| compound | symmetry | theory | enthalpy of formation [eV atom⁻¹] |
|---|---|---|---|
| Hf2TiN | P63/mmc | r²SCAN | -1.0 |
| Cs2Ba4Sc22Ge6N17 | I4/mmm | r²SCAN | -1.6 |